{"formula": "PtSTe", "sg": "C2/m", "case": "neutral S-on-Te antisite, 36-atom cell, from the pure elements", "xc": "HSE06", "remark": "doubtful: it includes the strain energy of another functional's geometry", "energy of formation [eV]": 0.21}
{"formula": "cubic Ni4PdMn", "sg": "F-43m", "case": "neutral Pd monovacancy (V_Pd), relative to the pure elements, supercell of 24 atoms", "xc": "r²SCAN", "remark": "doubtful", "energy of formation [eV]": 2.21}
{"formula": "orthorhombic CoHfAs", "sg": "Pnma", "case": "neutral Co monovacancy (V_Co), relative to the pure elements, supercell of 24 atoms", "xc": "r2SCAN+rVV10", "energy of formation [eV]": 0.62}
{"formula": "Y3ZrIr8", "sg": "Cm", "case": "neutral Y vacancy (next to 12 Ir, 1 Y and 3 Zr), 36-atom cell, from the pure elements", "xc": "SevenNet-l3i5 (machine-learned potential)", "energy of formation [eV]": 2.80}
{"formula": "TaWGeSi3", "sg": "P4mm", "case": "neutral Si-on-Ge antisite, 24-atom cell, from the pure elements", "xc": "TM", "remark": "doubtful: it includes the strain energy of another functional's geometry", "energy of formation [eV]": -0.51}
{"formula": "rhombohedral Ga2Hf5N3", "sg": "R-3m", "case": "neutral Ga monovacancy (V_Ga), relative to the pure elements, supercell of 40 atoms", "xc": "MACE-MPA-0 (machine-learned potential)", "energy of formation [eV]": 2.07}
{"formula": "tetragonal Pt4Zr3Sb4", "sg": "I-42m", "case": "neutral Sb-on-Zr antisite defect (Sb_Zr) (site 1 of 2), relative to the pure elements, supercell of 33 atoms", "xc": "r²SCAN", "energy of formation [eV]": 3.43}
{"formula": "rhombohedral RhMg2Sr", "sg": "R3m", "case": "neutral Rh-on-Mg antisite defect (Rh_Mg) (site 2 of 2), relative to the pure elements, supercell of 32 atoms", "xc": "GGA-PBEsol", "energy of formation [eV]": 0.49}